Simulation summary

LiCl(100) (Fm-3m) covered by LiC(112) (Immm), coincidence cell 2; r²SCAN+rVV10 with HSE06 band edges; valence offset (film less substrate) 1.00 eV; conduction offset (film less substrate) -2.25 eV
I4/mcm AgAuF4(100) on Fd-3m Ge(100), fit 2; r²SCAN+rVV10 with HSE06 band edges; valence offset (film less substrate) -1.82 eV; conduction offset (film less substrate) -0.191 eV
Te3SeO8(001) (P-1) covered by InGaAs2(100) (P-4m2) [zincblende (110)]; r²SCAN+rVV10 with HSE06 band edges; valence offset (film less substrate) 2.72 eV; conduction offset (film less substrate) -0.633 eV
InSe(0001) (R3m) covered by KNdTe2(0001) (R-3m); r²SCAN+rVV10 with HSE06 band edges (remark: 4f levels left out); valence offset (film less substrate) 1.68 eV; conduction offset (film less substrate) 2.15 eV
GaAs(100) (F-43m) covered by ZrSe3(001) (P21/m); r²SCAN+rVV10 with HSE06 band edges; valence offset (film less substrate) -0.545 eV; conduction offset (film less substrate) -0.904 eV
BeSe(110) (F-43m) covered by SrMg2N2(10-11) (P-3m1); r²SCAN+rVV10 with HSE06 band edges; valence offset (film less substrate) 1.27 eV; conduction offset (film less substrate) 0.877 eV
CaF2(111) (Fm-3m) covered by Ca2SnO4(010) (Pbam); r²SCAN+rVV10 with HSE06 band edges; valence offset (film less substrate) 2.60 eV; conduction offset (film less substrate) -2.42 eV
SrAs(10-10) (P-62m) covered by SrMoO4(101) (I41/a); r²SCAN+rVV10 with HSE06 band edges; valence offset (film less substrate) -4.39 eV; conduction offset (film less substrate) 0.224 eV
GaF3(10-11) (R-3c) covered by RbCl(100) (Fm-3m), coincidence cell 2; r²SCAN+rVV10 with HSE06 band edges; valence offset (film less substrate) 4.21 eV; conduction offset (film less substrate) 2.74 eV
MoTe2(0001) (P63/mmc) covered by Rb2Se(111) (Fm-3m); r²SCAN+rVV10 with HSE06 band edges; valence offset (film less substrate) 0.696 eV; conduction offset (film less substrate) 2.12 eV
WSe2(0001) (P63/mmc) covered by AlInP2(112) (P-4m2) [zincblende (110)]; r²SCAN+rVV10 with HSE06 band edges; valence offset (film less substrate) -0.674 eV; conduction offset (film less substrate) 0.0977 eV
LaRhO3(110) (Pnma) covered by Nb2O5(100) (C2/c); r²SCAN+rVV10 with HSE06 band edges; valence offset (film less substrate) -1.26 eV; conduction offset (film less substrate) 0.697 eV
SnO2(110) (P42/mnm) covered by TiS3(10-1) (P21/m); r²SCAN+rVV10 with HSE06 band edges; valence offset (film less substrate) 3.08 eV; conduction offset (film less substrate) 1.32 eV
CaMg2Sb2(0001) (P-3m1) covered by Ga2Te5(100) (I4/m); r²SCAN+rVV10 with HSE06 band edges; valence offset (film less substrate) -1.49 eV; conduction offset (film less substrate) -1.17 eV
HfO2(110) (Fm-3m) covered by HfZrO4(001) (P-1) [baddeleyite (001)]; r²SCAN+rVV10 with HSE06 band edges; valence offset (film less substrate) -0.177 eV; conduction offset (film less substrate) -0.241 eV
P42/mnm MgF2(100) on Pm-3m SrMnO3(110); r²SCAN+rVV10 with HSE06 band edges; valence offset (film less substrate) -3.08 eV; conduction offset (film less substrate) 4.60 eV
Sr3Ti2O7(001) (I4/mmm) covered by Bi2Al4O9(001) (Pbam); r²SCAN+rVV10 with HSE06 band edges; valence offset (film less substrate) -0.186 eV; conduction offset (film less substrate) 0.221 eV
P31c Si3N4(10-10) on P4/nmm AgLaOS(001); r²SCAN+rVV10 with HSE06 band edges; valence offset (film less substrate) -0.813 eV; conduction offset (film less substrate) 2.94 eV
Al2O3(11-23) (R-3c) covered by SrO(100) (Fm-3m); r²SCAN+rVV10 with HSE06 band edges; valence offset (film less substrate) 0.538 eV; conduction offset (film less substrate) -2.88 eV
Pm-3m PbTiO3(100) on Fd-3m MgAl2O4(100); r²SCAN+rVV10 with HSE06 band edges; valence offset (film less substrate) 1.61 eV; conduction offset (film less substrate) -2.95 eV
GaSe(0001) (P63/mmc) covered by GeSe(100) (Pnma); r²SCAN+rVV10 with HSE06 band edges; valence offset (film less substrate) 0.596 eV; conduction offset (film less substrate) 0.134 eV
Ag2SO4(001) (Fddd) covered by Cu2O(111) (Pn-3m); r²SCAN+rVV10 with HSE06 band edges; valence offset (film less substrate) 1.67 eV; conduction offset (film less substrate) 0.464 eV
RbTbS2(10-11) (R-3m) covered by Cu2HgSiS4(110) (Pmn21); r²SCAN+rVV10 with HSE06 band edges (remark: 4f levels left out); valence offset (film less substrate) 0.347 eV; conduction offset (film less substrate) -1.14 eV
BaSnO3(100) (Pm-3m) covered by Cu2O(110) (Pn-3m), coincidence cell 2; r²SCAN+rVV10 with HSE06 band edges; valence offset (film less substrate) 1.61 eV; conduction offset (film less substrate) 0.979 eV
Fm-3m SnTe(100) on Pm-3m SrTiO3(100), fit 2; r²SCAN+rVV10 with HSE06 band edges; valence offset (film less substrate) 2.29 eV; conduction offset (film less substrate) -0.792 eV
AlSb(110) (F-43m) covered by La2O2Te(103) (I4/mmm); r²SCAN+rVV10 with HSE06 band edges; valence offset (film less substrate) -1.07 eV; conduction offset (film less substrate) -0.0102 eV
6H SiC(0001)A covered by BaBiO3(20-1) (C2/m), coincidence cell 4; r²SCAN+rVV10 with HSE06 band edges; valence offset (film less substrate) 0.544 eV; conduction offset (film less substrate) -1.78 eV
SrZn2P2(0001) (P-3m1) covered by Sb2Te3(0001) (R-3m), coincidence cell 2; r²SCAN+rVV10 with HSE06 band edges; valence offset (film less substrate) -0.0502 eV; conduction offset (film less substrate) -1.28 eV
Immm Rb2PtS2(001) on I-42m Cu2CdGeTe4(110); r²SCAN+rVV10 with HSE06 band edges; valence offset (film less substrate) 0.0868 eV; conduction offset (film less substrate) 1.97 eV
PtP2(110) (Pa-3) covered by Bi4Si3O12(110) (I-43d); r²SCAN+rVV10 with HSE06 band edges; valence offset (film less substrate) -1.90 eV; conduction offset (film less substrate) 1.18 eV
GaAs(100) (F-43m) covered by Ba2ZnO3(001) (C2/c); r²SCAN+rVV10 with HSE06 band edges; valence offset (film less substrate) -2.55 eV; conduction offset (film less substrate) 0.609 eV
La2Zr2O7(110) (Fd-3m) covered by GaP(110) (F-43m); r²SCAN+rVV10 with HSE06 band edges; valence offset (film less substrate) 2.72 eV; conduction offset (film less substrate) -0.618 eV